Computed values

MgSn₂ in R32, neutral Sn vacancy (VSn) (next to 6 Mg and 6 Sn), 24 atoms per supercell | r2SCAN (remark: doubtful) | DOS within ~0.4 eV of EF: 0.464 states/eV per atom
L12 Ni₃Sn | HSE06 | DOS within ~0.4 eV of EF: 0.477 states/eV per atom
NbWS₄ in P1, neutral H interstitial (Hᵢ), 36 atoms per supercell | GFN1-xTB (tight binding) | DOS within ~0.4 eV of EF: 0.631 states/eV per atom
Au5Ag4 in I4/mmm | TM | DOS within ~0.4 eV of EF: 0.282 states/eV per atom
CaPtPdGa₂ in I4̄m2 | WC | DOS within ~0.4 eV of EF: 0.489 states/eV per atom
HfCr₃ in C2/m | vdW-DF-C09 | DOS within ~0.4 eV of EF: 0.817 states/eV per atom
RuRhPt₆ in P4/mmm, neutral C interstitial (Cᵢ), 32 atoms per supercell | r2SCAN | DOS within ~0.4 eV of EF: 1.321 states/eV per atom
Y₃CTe in Cmcm | rev-vdW-DF2 | DOS within ~0.4 eV of EF: 0.774 states/eV per atom
SrCaInN in Cmcm, Mg substituting for Ca, 1 in 8 | HSE06 | DOS within ~0.4 eV of EF: 0.205 states/eV per atom
PtAu₂Zn in P4/mmm, neutral Au vacancy (VAu), 32 atoms per supercell | r2SCAN | DOS within ~0.4 eV of EF: 0.202 states/eV per atom
V3Mo2Ru in P4/mmm, Co substituting for Ru, 1 in 4 | r2SCAN | DOS within ~0.4 eV of EF: 0.679 states/eV per atom | spin polarization near EF: 9.47 % | net magnetic moment of the simulation cell (spin only): 2.456 μ_B | maximum local spin moment: 1.705 μ_B
Ti₅TaAl₂C₄ in P3̄m1, neutral Ti vacancy (VTi) (site 3 of 3), 48 atoms per supercell | r2SCAN | DOS within ~0.4 eV of EF: 0.355 states/eV per atom
MgAu₂Sn in P4/mmm, neutral Mg-on-Sn antisite defect (MgSn), 32 atoms per supercell | HISS | DOS within ~0.4 eV of EF: 0.267 states/eV per atom
Ca₃LaZn₈ in P3, neutral Zn vacancy (VZn) (site 3 of 4), 36 atoms per supercell | r2SCAN | DOS within ~0.4 eV of EF: 0.466 states/eV per atom
ZrNbGe₂Sb₂ in P4mm, neutral Zr-on-Ge antisite defect (ZrGe), 24 atoms per supercell | r2SCAN | DOS within ~0.4 eV of EF: 0.362 states/eV per atom
Sc₂Ni₃Sn₂ in R3m, neutral Ni vacancy (VNi) (8-fold site), 28 atoms per supercell | r2SCAN | DOS within ~0.4 eV of EF: 0.653 states/eV per atom
NbTi₃O₈ in C2/m, neutral O vacancy (VO) (site 2 of 3), 36 atoms per supercell | HSE06 | DOS within ~0.4 eV of EF: 0.352 states/eV per atom
A15 Mo₃Sn, Na replacing Sn (NaSn), on 1 of 8 sublattice sites | PBEsol | DOS within ~0.4 eV of EF: 0.558 states/eV per atom
IrGe₄ in P3₁21, Sn replacing Ir (SnIr), on 1 of 6 sublattice sites | LDA | DOS within ~0.4 eV of EF: 0.302 states/eV per atom
Sr₃NbTi₂O₉ in P3̄m1, Cl replacing O (ClO) (next to 2 Ti), on 1 of 27 sublattice sites | OFR2 | DOS within ~0.4 eV of EF: 0.219 states/eV per atom
Ba₂RuRhGe₂ in P4̄m2, Ni replacing Rh (NiRh), on 1 of 4 sublattice sites | HSEsol | DOS within ~0.4 eV of EF: 0.506 states/eV per atom
W₂FeB₂ in P4/mbm, Al replacing B (AlB), on 1 of 12 sublattice sites | TM | DOS within ~0.4 eV of EF: 0.474 states/eV per atom | spin polarization near EF: -18.39 % | net magnetic moment of the simulation cell (spin only): 11.01 μ_B | maximum local spin moment: 1.745 μ_B
Mo4Co3 in P6/mmm | HSE03 | DOS within ~0.4 eV of EF: 0.710 states/eV per atom | isotropic shear modulus μ (Hill approximation): 101.8 GPa | Young's modulus (Voigt–Reuss–Hill average): 273.6 GPa | C11: 412.9 GPa | C12: 307.8 GPa | C13: 144.0 GPa
VRh3 in Pm-3m, Si substituting for Rh, 1 in 24 | r2SCAN | DOS within ~0.4 eV of EF: 0.707 states/eV per atom
Ca₆Ag₁₆N in Im3̄m | r2SCAN | DOS within ~0.4 eV of EF: 0.354 states/eV per atom
Sb₃AsTe₃ in C2/m, neutral Sb-on-As antisite defect (SbAs), 42 atoms per supercell | rev-vdW-DF2 | DOS within ~0.4 eV of EF: 0.182 states/eV per atom
MAX-phase Ti₂AlN | N12 | DOS within ~0.4 eV of EF: 0.469 states/eV per atom
AgRh5Se8 in I-4m2 | PBEsol | DOS within ~0.4 eV of EF: 0.538 states/eV per atom
TaW2SnS8, Cl substituting for S (next to 3 W) in a sheet, 1 in 32 | WC | DOS within ~0.4 eV of EF: 0.293 states/eV per atom
WAl₅ in P6₃22, Hf replacing W (HfW), on 1 of 6 sublattice sites | r2SCAN | DOS within ~0.4 eV of EF: 0.227 states/eV per atom
Rh in Fm-3m, Sc substituting for Rh, 1 in 27 | SOGGA11 | DOS within ~0.4 eV of EF: 1.389 states/eV per atom
CoNi₅Ge₂ in Pbam, Zn replacing Ge (ZnGe), on 1 of 8 sublattice sites | r2SCAN | DOS within ~0.4 eV of EF: 0.590 states/eV per atom | spin polarization near EF: -39.24 % | net magnetic moment of the simulation cell (spin only): 7.835 μ_B